Simulation summary

bixbyite Sc₂O₃ (Ia-3), Fe hopping between interstitial positions, q=+1, unpaired electrons: 3 | r²SCAN | 3D migration barrier 1.28 eV
Na₂SiO₂(OH)₂·4H₂O (P-1), O-site vacancy | DD-RSH-CAM (remark: further charges may be stable) | (0/2+) charge transition level above the VBM 4.69 eV | (0/2+) charge transition level below the CBM 5.08 eV
Ga₂TeSe₂ (I4₁md), H interstitial, growth conditions most conducive to defect formation | r2SCAN+rVV10 with HSE06 band edges | defect formation energy ΔHD,q (q = +1, EF = EV) 0.49 eV | defect formation energy ΔHD,q (q = -1, EF = EV) 3.47 eV
open-framework Si (Si24), self-trapped hole polaron | r²SCAN (remark: no self-trapped carrier was found) | EST 0.00 eV